low-density a-InGaZnO4 (ρ = 4.75 g/cm³), In atom (with a share of the trapped electrons; neighbours O at 2.10, 2.26, 2.31, 2.42 and 2.53 Å; nearest metal Zn at 2.70 Å; 2.94 Å from the defect) at interstitial H (charge -1; as a hydroxyl; nearest metals Zn at 2.5 Å, In at 2.9 Å, Ga at 3.3 Å, Ga at 3.4 Å and Zn at 3.6 Å) by r²SCAN (remark: a learned potential made the glass; it may ionize in a larger cell; metals trap two of the electrons, and in HSE06 such forms are almost never as stable as charge +1) => increase in s-electron count within the atomic sphere relative to the same atom without the defect 0.12
amorphous oxide with a metal composition of In:Ga:Zn = 2:1:2, Zn atom (with a share of the trapped electrons; neighbours O at 1.97, 1.99 and 2.43 Å; nearest metal Zn at 2.42 Å; 3.52 Å from the defect) at interstitial H (charge -1; as a hydroxyl; nearest metals Zn at 2.6 Å, In at 2.7 Å, In at 2.7 Å, In at 2.8 Å and Zn at 3.0 Å) by r²SCAN (remark: a learned potential made the glass; metals trap two of the electrons, and in HSE06 such forms are almost never as stable as charge +1; includes a lasting rearrangement of the glass) => increase in s-electron count within the atomic sphere relative to the same atom without the defect 0.12